beta-MoB (space group Cmcm), axes c < a < b by r2SCAN + Boltzmann transport with electron-phonon scattering (remark: this method missed its lab check on Hall coefficients for a constant mean free path) → weak-field ordinary Hall coefficient at 295 K with the magnetic field along the a axis -0.679 ×10⁻¹⁰ m³/C, ordinary Hall coefficient R0 at 295 K in a weak field parallel to b (negative for electron-like carriers) -0.755 ×10⁻¹⁰ m³/C, low-field ordinary Hall coefficient RH at 295 K for B ∥ c -1.86 ×10⁻¹⁰ m³/C, ordinary ⟨RH⟩ (295 K, B → 0, orientation average) -1.10 ×10⁻¹⁰ m³/C, phonon-limited μH at 295 K (from directional averages) 8.8 cm²/(V s)
NbTe4 (niobium tetratelluride) (space group P4/mcc, tetragonal), r2SCAN structure by LAK + Boltzmann transport with a constant relaxation time (remark: the same calculation in r2SCAN missed its lab check on Hall coefficients for a constant mean free path; without dispersion, so weakly bound layers or chains may lie too far apart; so anisotropic that a polycrystal's value can lie far from the mean) → weak-field ordinary Hall coefficient at 295 K with the magnetic field along the a axis -6.82 ×10⁻¹⁰ m³/C, low-field ordinary Hall coefficient RH at 295 K for B ∥ c -41.6 ×10⁻¹⁰ m³/C, ordinary ⟨RH⟩ (295 K, B → 0, orientation average) -18.4 ×10⁻¹⁰ m³/C
SrNiSi3 (space group I4mm, tetragonal), r2SCAN structure by PBEsol + Boltzmann transport with a constant relaxation time (remark: the same calculation in r2SCAN missed its lab check on Hall coefficients for a constant mean free path) → weak-field ordinary Hall coefficient at 295 K with the magnetic field along the a axis 2.29 ×10⁻¹⁰ m³/C, low-field ordinary Hall coefficient RH at 295 K for B ∥ c 2.60 ×10⁻¹⁰ m³/C, ordinary ⟨RH⟩ (295 K, B → 0, orientation average) 2.40 ×10⁻¹⁰ m³/C
Al3Ir (space group P63/mmc, hexagonal), r2SCAN structure by LAK + Boltzmann transport with a constant relaxation time (remark: the same calculation in r2SCAN missed its lab check on Hall coefficients for a constant mean free path; a component's sign depends on the scattering that is assumed) → weak-field ordinary Hall coefficient at 295 K with the magnetic field along the a axis 10.2 ×10⁻¹⁰ m³/C, low-field ordinary Hall coefficient RH at 295 K for B ∥ c 21.9 ×10⁻¹⁰ m³/C, ordinary ⟨RH⟩ (295 K, B → 0, orientation average) 14.1 ×10⁻¹⁰ m³/C
NaAuSn (space group Pnma), r2SCAN structure, axes b < a < c by HSE06 + Boltzmann transport with a constant mean free path (remark: the same calculation in r2SCAN missed its lab check) → weak-field ordinary Hall coefficient at 295 K with the magnetic field along the a axis 1.26 ×10⁻¹⁰ m³/C, ordinary Hall coefficient R0 at 295 K in a weak field parallel to b (negative for electron-like carriers) -4.67 ×10⁻¹⁰ m³/C, low-field ordinary Hall coefficient RH at 295 K for B ∥ c -5.08 ×10⁻¹⁰ m³/C, ordinary ⟨RH⟩ (295 K, B → 0, orientation average) -2.83 ×10⁻¹⁰ m³/C
YAl (space group Pm-3m, cubic), r2SCAN structure by PBEsol + Boltzmann transport with a constant relaxation time (remark: the same calculation in r2SCAN missed its lab check on Hall coefficients for a constant mean free path) → ordinary Hall coefficient for ωcτ ≪ 1 at 295 K (RH < 0 for electrons) -8.46 ×10⁻¹⁰ m³/C
CaPb (space group P4/mmm, tetragonal), r2SCAN structure by PBEsol + Boltzmann transport with a constant relaxation time (remark: the same calculation in r2SCAN missed its lab check on Hall coefficients for a constant mean free path; the lattice has imaginary phonons at 295 K in one or more functionals; the mean Hall coefficient's sign depends on the scattering that is assumed; so anisotropic that a polycrystal's value can lie far from the mean) → weak-field ordinary Hall coefficient at 295 K with the magnetic field along the a axis 0.161 ×10⁻¹⁰ m³/C, low-field ordinary Hall coefficient RH at 295 K for B ∥ c -0.464 ×10⁻¹⁰ m³/C, ordinary ⟨RH⟩ (295 K, B → 0, orientation average) -0.047 ×10⁻¹⁰ m³/C
CaCu4P2 (space group P42/mnm, tetragonal), r2SCAN structure by LAK + Boltzmann transport with a constant mean free path (remark: the same calculation in r2SCAN missed its lab check; so anisotropic that a polycrystal's value can lie far from the mean) → weak-field ordinary Hall coefficient at 295 K with the magnetic field along the a axis 1.26 ×10⁻¹⁰ m³/C, low-field ordinary Hall coefficient RH at 295 K for B ∥ c -19.6 ×10⁻¹⁰ m³/C, ordinary ⟨RH⟩ (295 K, B → 0, orientation average) -5.71 ×10⁻¹⁰ m³/C
B2 RhBe by r2SCAN + Boltzmann transport with electron-phonon scattering (remark: this method missed its lab check on Hall coefficients for a constant mean free path) → ordinary Hall coefficient for ωcτ ≪ 1 at 295 K (RH < 0 for electrons) 1.29 ×10⁻¹⁰ m³/C, lattice-scattering-limited Hall mobility at 295 K 22 cm²/(V s)
LuNiAl2 (space group Cmcm, orthorhombic), r2SCAN structure, axes a < c < b by PBEsol + Boltzmann transport with a constant mean free path (remark: the same calculation in r2SCAN missed its lab check; a component's sign depends on the scattering that is assumed; so anisotropic that a polycrystal's value can lie far from the mean) → weak-field ordinary Hall coefficient at 295 K with the magnetic field along the a axis 1.75 ×10⁻¹⁰ m³/C, ordinary Hall coefficient R0 at 295 K in a weak field parallel to b (negative for electron-like carriers) 4.21 ×10⁻¹⁰ m³/C, low-field ordinary Hall coefficient RH at 295 K for B ∥ c 2.60 ×10⁻¹⁰ m³/C, ordinary ⟨RH⟩ (295 K, B → 0, orientation average) 2.85 ×10⁻¹⁰ m³/C
Hf3Nb2Ga3 (space group P63/mcm, hexagonal), r2SCAN structure by PBEsol + Boltzmann transport with a constant mean free path (remark: the same calculation in r2SCAN missed its lab check; a component's sign depends on the scattering that is assumed) → weak-field ordinary Hall coefficient at 295 K with the magnetic field along the a axis -8.54 ×10⁻¹⁰ m³/C, low-field ordinary Hall coefficient RH at 295 K for B ∥ c -4.62 ×10⁻¹⁰ m³/C, ordinary ⟨RH⟩ (295 K, B → 0, orientation average) -7.23 ×10⁻¹⁰ m³/C
YZnAl (space group P63/mmc, hexagonal), r2SCAN structure by LAK + Boltzmann transport with a constant mean free path (remark: the same calculation in r2SCAN missed its lab check) → weak-field ordinary Hall coefficient at 295 K with the magnetic field along the a axis 2.24 ×10⁻¹⁰ m³/C, low-field ordinary Hall coefficient RH at 295 K for B ∥ c 0.962 ×10⁻¹⁰ m³/C, ordinary ⟨RH⟩ (295 K, B → 0, orientation average) 1.81 ×10⁻¹⁰ m³/C